Calculated properties

niobium diboride (NbB$_2$) (P6/mmm, No. 191), Ni$_\text{B}$ by optB86b-vdW on r²SCAN geometries (remark: not checked against measurements) → defect formation energy of dissolved Ni, chemical potentials fixed by bulk Ni and bulk B 0.04 eV
amorphous CaMgSi$_2$O$_6$ with one added In atom, q = +2, midgap Fermi level, mean over the most stable site in each supercell by PBEsol on r²SCAN geometries (remark: not checked against measurements; a learned potential made the glass) → solution energy with respect to elemental bulk In 1.44 eV, solution energy (atomic In reference) -1.29 eV
pentatitanium trisilicide (Ti$_5$Si$_3$) (P6$_3$/mcm, No. 193), Hf$_\text{Ti}$, energetically preferred site among the inequivalent ones by PBEsol on r²SCAN geometries (remark: not checked against measurements) → defect formation energy of dissolved Hf, chemical potentials fixed by bulk Hf and bulk Ti -0.07 eV
trinickel silicide (Ni$_3$Si) (Pm$\bar{3}$m, No. 221), Ar at a vacancy trap on the Ni sublattice, Ar (neighbours: 11 Ni, 1 Si), one Si shifted to an Ni site, energy incl. vacancy formation, Ar referenced to gaseous Ar, removed Ni to the pure element by PBEsol on rescaled r²SCAN geometries (remark: not checked against measurements) → energy of solution ΔE$_{sol}$ (ZPE not included) 8.50 eV, energy of dissolution (r2SCAN ZPVE included) 8.54 eV
ditungsten carbide (W$_2$C) (P$\bar{3}$1m, No. 162), Pt$_\text{W}$ by optB86b-vdW on r²SCAN geometries (remark: not checked against measurements) → defect formation energy of dissolved Pt, chemical potentials fixed by bulk Pt and bulk W 1.39 eV
amorphous Zr2Al2O7, one Kr atom, at one cell's lowest site, centred 2.19 Å from the nearest atom of the undisturbed glass, closest contact Kr to O 2.61 Å by r²SCAN+rVV10 (remark: not checked against measurements; a learned potential made the glass; bonds of the glass change) → binding energy of the dissolved species in the host (free gas as zero, negative if bound) 1.93 eV, zero-point energy correction to the solution energy 0.03 eV
Ni2Al3 (P-3m1), Ta on Al's site, the lowest of the inequivalent sites, rich limits set by the pure elements or spontaneous vacancies, ignoring other compounds by r²SCAN (remark: not checked against measurements) → solution energy of Ta under Ni-rich conditions, relative to bulk Ta 0.52 eV, solution energy of Ta under Al-rich conditions, relative to bulk Ta 1.58 eV
Ta$_4$N$_5$ (I4/m, No. 87), Mn$_\text{N}$, most stable of the symmetry-inequivalent sites, chemical-potential limits from the pure elements or the onset of spontaneous vacancies, other compounds neglected by PBEsol on r²SCAN geometries (remark: not checked against measurements) → solution energy of Mn under Ta-rich conditions, relative to bulk Mn 0.96 eV, solution energy of Mn under N-rich conditions, relative to bulk Mn 3.23 eV
an extra Co atom in amorphous Zr2Al2O7, charge +1, Fermi level at mid-gap, mean over cells' lowest sites by r²SCAN (remark: not checked against measurements; a learned potential made the glass) → solution energy with respect to elemental bulk Co 1.00 eV, solution energy (atomic Co reference) -3.62 eV
amorphous Ti$_{47}$N$_{33}$O$_{20}$ with one added Pt atom, relaxed from the largest voids, site-averaged by RPBE on r²SCAN geometries (remark: not checked against measurements; a learned potential made the glass; the glass settled further at some sites) → solution energy with respect to elemental bulk Pt 0.82 eV
an extra Ru atom in amorphous La2Hf2O7, charge +3, Fermi level at mid-gap, mean over cells' lowest sites by HSE06 on r²SCAN geometries (remark: not checked against measurements; a learned potential made the glass; the glass settled further in some cells) → solution energy (atomic Ru reference) -2.65 eV
cobalt (Co) (Fm$\bar{3}$m, No. 225), one phosphorus atom captured by a single vacancy, ferromagnetic state, 12-fold Co-coordinated P, including the cost of creating the vacancy, PH$_3$ as P source and H$_2$ as by-product by PBEsol on rescaled RPBE geometries (remark: not checked against measurements) → energy of solution ΔE$_{sol}$ (ZPE not included) -1.27 eV, ZPE-corrected solution energy (ZPE from RPBE) -1.47 eV
a-Ta$_3$N$_5$, one N2 molecule, lowest-energy interstitial site of one cell, centre 2.44 Å from the nearest pristine host atom, shortest contact with the host N···Ta 2.23 Å by rev-vdW-DF2 on r²SCAN+rVV10 geometries (remark: not checked against measurements; a learned potential made the glass; bonds of the glass change; for the intact gas, which may also react with the glass) → binding energy of the dissolved species in the host (free gas as zero, negative if bound) 1.63 eV
titanium disilicide (TiSi$_2$) (Cmcm, No. 63), La$_\text{Ti}$, Δμ$_i$ ≤ 0 and vacancy E$_f$ ≥ 0 as the only bounds on the rich limits, no limits from other compounds by optB86b-vdW on r²SCAN geometries (remark: not checked against measurements) → solution energy of La under Ti-rich conditions, relative to bulk La 3.05 eV, solution energy of La under Si-rich conditions, relative to bulk La 1.36 eV
amorphous Al$_2$O$_3$ with one added Ag atom, charge 0 e, most stable site in each amorphous cell, cell-averaged by DD-PBE0 on r²SCAN geometries (remark: not checked against measurements; a learned potential made the glass; the glass settled further in some cells) → solution energy (atomic Ag reference) 0.48 eV
Mo$_3$Al (Pm$\bar{3}$n, No. 223), Sc$_\text{Al}$, Δμ$_i$ ≤ 0 and vacancy E$_f$ ≥ 0 as the only bounds on the rich limits, no limits from other compounds by r²SCAN (remark: not checked against measurements) → solution energy of Sc under Mo-rich conditions, relative to bulk Sc 0.83 eV, solution energy of Sc under Al-rich conditions, relative to bulk Sc 1.86 eV
cobalt monosilicide (CoSi) (P2$_1$3, No. 198), Cl at a vacancy trap on the Si sublattice, Cl adjacent to 7 Co and 3 Si, including the cost of creating the vacancy, HCl as Cl source with H$_2$ as by-product, elemental reservoir for the removed Si by RPBE on rescaled r²SCAN geometries (remark: not checked against measurements) → energy of solution ΔE$_{sol}$ (ZPE not included) 5.54 eV, energy of dissolution (r2SCAN ZPVE included) 5.54 eV
a-SnO$_2$, one Ar atom, lowest-energy interstitial site of one cell, centre 2.06 Å from the nearest pristine host atom, shortest contact with the host Ar···O 2.70 Å by PBE0-D3(BJ) on r²SCAN+rVV10 geometries (remark: not checked against measurements; a learned potential made the glass; bonds of the glass change) → binding energy of the dissolved species in the host (free gas as zero, negative if bound) 1.70 eV
tungsten disilicide (WSi$_2$) (I4/mmm, No. 139), Os$_\text{W}$, Δμ$_i$ ≤ 0 and vacancy E$_f$ ≥ 0 as the only bounds on the rich limits, no limits from other compounds by PBEsol on r²SCAN geometries (remark: not checked against measurements; may not be converged with the cell's size) → solution energy of Os under W-rich conditions, relative to bulk Os 0.84 eV, solution energy of Os under Si-rich conditions, relative to bulk Os -0.50 eV
MoP (P-6m2), C trapped at a vacancy of P, C next to 6 Mo, including the vacancy's formation, C taken from CH4 with release of H2, removed P referred to the pure element by RPBE on rescaled r²SCAN geometries (remark: not checked against measurements) → energy of solution ΔE$_{sol}$ (ZPE not included) 3.58 eV, energy of dissolution (r2SCAN ZPVE included) 3.00 eV
molybdenum mononitride (MoN) (Pnma, No. 62), S$_\text{i}$, preferred site, S chemical potential from S$_2$(g) by RPBE on rescaled r²SCAN geometries (remark: not checked against measurements; the defect's cell may have distorted, which slightly raises its energy; the small cell strains the interstitial, raising its energy) → energy of solution ΔE$_{sol}$ (ZPE not included) 3.55 eV, energy of dissolution (r2SCAN ZPVE included) 3.61 eV
amorphous GeO2, one HF molecule, at one cell's lowest site, centred 2.4 Å from the nearest atom of the undisturbed glass, closest contact H to O 1.45 Å by rev-vdW-DF2 on r²SCAN+rVV10 geometries (remark: not checked against measurements; a learned potential made the glass) → binding energy of the dissolved species in the host (free gas as zero, negative if bound) -0.59 eV
molybdenum disilicide (MoSi$_2$) (I4/mmm, No. 139), Mg$_\text{Si}$, Δμ$_i$ ≤ 0 and vacancy E$_f$ ≥ 0 as the only bounds on the rich limits, no limits from other compounds by optB86b-vdW on r²SCAN geometries (remark: not checked against measurements; may not be converged with the cell's size) → solution energy of Mg under Mo-rich conditions, relative to bulk Mg 0.49 eV, solution energy of Mg under Si-rich conditions, relative to bulk Mg 1.18 eV
OsAl (Pm$\bar{3}$m, No. 221), Re$_\text{Al}$, Δμ$_i$ ≤ 0 and vacancy E$_f$ ≥ 0 as the only bounds on the rich limits, no limits from other compounds by optB86b-vdW on r²SCAN geometries (remark: not checked against measurements) → solution energy of Re under Os-rich conditions, relative to bulk Re 0.27 eV, solution energy of Re under Al-rich conditions, relative to bulk Re 1.01 eV
Sc interstitial in carbon-doped oxide (SiCOH) with CH3:Si = 2:3, charge 0 e, most stable site in each amorphous cell, cell-averaged by r²SCAN+rVV10 on r²SCAN geometries (remark: not checked against measurements; the glass is a bond-switching model) → solution energy with respect to elemental bulk Sc 0.93 eV, solution energy (atomic Sc reference) -3.27 eV
amorphous MoN with one added Mg atom, relaxed from the largest voids, site-averaged by PBEsol on r²SCAN geometries (remark: not checked against measurements; a learned potential made the glass; the glass settled further at some sites) → solution energy with respect to elemental bulk Mg -1.02 eV
rhodium silicide (RhSi) (Pnma, No. 62), Be$_\text{Si}$ by r²SCAN (remark: not checked against measurements) → defect formation energy of dissolved Be, chemical potentials fixed by bulk Be and bulk Si 1.16 eV
tungsten mononitride (WN) (Pm$\bar{3}$m, No. 221), Fe$_\text{W}$, Δμ$_i$ ≤ 0 and vacancy E$_f$ ≥ 0 as the only bounds on the rich limits, no limits from other compounds by RPBE on r²SCAN geometries (remark: not checked against measurements) → solution energy of Fe under W-rich conditions, relative to bulk Fe 1.62 eV, solution energy of Fe under N-rich conditions, relative to bulk Fe 1.15 eV
palladium silicide (Pd$_2$Si) (P$\bar{6}$2m, No. 189), Cd$_\text{Pd}$, energetically preferred site among the inequivalent ones by r²SCAN (remark: not checked against measurements) → defect formation energy of dissolved Cd, chemical potentials fixed by bulk Cd and bulk Pd 1.06 eV
RuTi (Pm-3m), interstitial N, most stable site, N next to 2 Ru and 4 Ti, N taken from NH3 with release of H2 by RPBE on rescaled r²SCAN geometries (remark: not checked against measurements) → energy of solution ΔE$_{sol}$ (ZPE not included) 1.01 eV, energy of dissolution (r2SCAN ZPVE included) 0.61 eV
extra Sc atom in organosilicate low-k glass (SiCOH) with one methyl group bonded to each Si, charge 0 e, most stable site in each amorphous cell, cell-averaged by r²SCAN+rVV10 on r²SCAN geometries (remark: not checked against measurements; the glass is a bond-switching model) → solution energy with respect to elemental bulk Sc 1.21 eV, solution energy (atomic Sc reference) -2.98 eV
Nb2N (P-31m), Cl trapped at a vacancy of N, the lowest of the inequivalent N sites, Cl next to 6 Nb, including the vacancy's formation, Cl taken from HCl with release of H2, removed N referred to the pure element by r²SCAN+rVV10 on rescaled r²SCAN geometries (remark: not checked against measurements) → energy of solution ΔE$_{sol}$ (ZPE not included) 6.02 eV, energy of dissolution (r2SCAN ZPVE included) 6.04 eV